Calculated properties

| crystal | space group | system | method | result |
|---|---|---|---|---|
| C14 SrMg2 | P63/mmc | (0001) surface, ending in half a plane of Mg over Sr | r2SCAN meta-GGA | surface relaxation Δz of the outer Mg atoms (relative to the slab center, outward positive) -0.24 angstrom |
| antimony trisulfide (Sb₂S₃) | C2/m, No. 12 | (001) face, terminated by S over S and Sb | r2SCAN+rVV10 | surface relaxation Δz of the outer S atoms (relative to the slab center, outward positive) 0.06 angstrom |
| (0001) Mg5 Rh2 surface | P6₃/mmc, No. 194 | terminated by half a layer of Mg over 3 Mg | r2SCAN meta-GGA | surface relaxation Δz of the outer Mg atoms (relative to the slab center, outward positive) -0.11 angstrom |
| Na3AlH6 | P21/c | (010) surface, ending in H over H and NaH | r2SCAN meta-GGA | surface relaxation Δz of the outer H atoms (relative to the slab center, outward positive) -0.17 angstrom |
| (10-10) In2 Pt3 surface | P6₃/mmc, No. 194 | terminated by Pt₂In₃ over 4 Pt | r2SCAN meta-GGA | surface relaxation Δz of the outer Pt atoms (relative to the slab center, outward positive) -0.18 angstrom; surface relaxation Δz of the outer In atoms (relative to the slab center, outward positive) -0.08 angstrom |
| (001) y-yttrium disilicate surface | - | terminated by 2 O over Si | r2SCAN meta-GGA | surface relaxation Δz of the outer O atoms (relative to the slab center, outward positive) -0.15 angstrom |
| (101) La1 Rh2 Si2 surface | I4/mmm, No. 139 | terminated by Si over Rh | r2SCAN meta-GGA | surface relaxation Δz of the outer Si atoms (relative to the slab center, outward positive) -0.01 angstrom |
| (112) C₄H₁₄Br₄N₂Pb surface | P-1, No. 2 | terminated by 2 Br over H₇Br | r2SCAN+rVV10 | surface relaxation Δz of the outer Br atoms (relative to the slab center, outward positive) -0.11 angstrom |
| powellite (calcium molybdate) | - | (112) face, terminated by O over O | r2SCAN meta-GGA | surface relaxation Δz of the outer O atoms (relative to the slab center, outward positive) -0.04 angstrom |
| Ca2ScRuO6 | P21/c | (010) surface, ending in O over O and Ca | r2SCAN meta-GGA | surface relaxation Δz of the outer O atoms (relative to the slab center, outward positive) -0.28 angstrom |
| scandium fluoride (ScF₃) | P6/mmm, No. 191 | (21-30) face, terminated by half a layer of ScF over F | r2SCAN meta-GGA | surface relaxation Δz of the outer Sc atoms (relative to the slab center, outward positive) -0.72 angstrom; surface relaxation Δz of the outer F atoms (relative to the slab center, outward positive) 0.81 angstrom |
| (01-15) 3R-silver gallium oxide surface | - | terminated by half a layer of Ag over O | r2SCAN meta-GGA | surface relaxation Δz of the outer Ag atoms (relative to the slab center, outward positive) -0.33 angstrom |
| strontium disulfide (SrS₂) | I4/mcm, No. 140 | (112) face, terminated by S over Sr₂S₂ | r2SCAN meta-GGA | surface relaxation Δz of the outer S atoms (relative to the slab center, outward positive) -0.01 angstrom |
| (100) Cu4 Mg1 Y1 surface | F-43m, No. 216 | terminated by half a layer of Mg over 2 Cu | r2SCAN meta-GGA | surface relaxation Δz of the outer Mg atoms (relative to the slab center, outward positive) -0.14 angstrom |
| Ba2BiInSe5 | Cmc21 | (010) surface, ending in Se over Se | r2SCAN+rVV10 | surface relaxation Δz of the outer Se atoms (relative to the slab center, outward positive) -0.05 angstrom |
| (10-2) B2 La1 Li1 O6 Rb2 surface | P2₁/c, No. 14 | terminated by Li over O | r2SCAN meta-GGA | surface relaxation Δz of the outer Li atoms (relative to the slab center, outward positive) -0.14 angstrom |
| (001) B1 Sc5 Se4 surface | I4/m, No. 87 | terminated by B1 Sc5 Se4 over B1 Sc5 Se4 | r2SCAN meta-GGA | surface relaxation Δz of the outer B atoms (relative to the slab center, outward positive) -0.23 angstrom; surface relaxation Δz of the outer Se atoms (relative to the slab center, outward positive) 0.20 angstrom |
| (010) Ca2 In1 Ir2 Sn3 surface | Cm, No. 8 | terminated by Ca2 In1 Ir2 Sn3 over Ca2 In1 Ir2 Sn3 | r2SCAN meta-GGA | surface relaxation Δz of the outer Ca atoms (relative to the slab center, outward positive) -0.01 angstrom; surface relaxation Δz of the outer Ir atoms (relative to the slab center, outward positive) -0.18 angstrom; surface relaxation Δz of the outer In atoms (relative to the slab center, outward positive) 0.10 angstrom; surface relaxation Δz of the outer Sn atoms (relative to the slab center, outward positive) 0.11 angstrom |
| inverse perovskite Ba3PbO | Pm-3m | (111) surface, ending in half a plane of O over Ba3Pb | r2SCAN+rVV10 | surface relaxation Δz of the outer O atoms (relative to the slab center, outward positive) -0.55 angstrom |
| ZrPdSb | Pnma | (100) surface, ending in Zr over Pd | r2SCAN meta-GGA | surface relaxation Δz of the outer Zr atoms (relative to the slab center, outward positive) -0.51 angstrom |
| (201) cubic silicon diarsenide surface | - | terminated by As over As and 2 Si | r2SCAN meta-GGA | surface relaxation Δz of the outer As atoms (relative to the slab center, outward positive) -0.05 angstrom |
| silver selenate (Ag₂SeO₄) | Fddd, No. 70 | (111) face, terminated by Ag over O | r2SCAN meta-GGA | surface relaxation Δz of the outer Ag atoms (relative to the slab center, outward positive) -0.42 angstrom |
| ScRh2Si2 | I4/mmm | (103) surface, ending in Rh over Si | r2SCAN meta-GGA | surface relaxation Δz of the outer Rh atoms (relative to the slab center, outward positive) -0.17 angstrom |
| (010) BaRe₂O₈·H₂O surface | P-1, No. 2 | terminated by half a layer of O₂H₄ over O | r2SCAN meta-GGA | surface relaxation Δz of the outer O atoms (relative to the slab center, outward positive) 0.38 angstrom |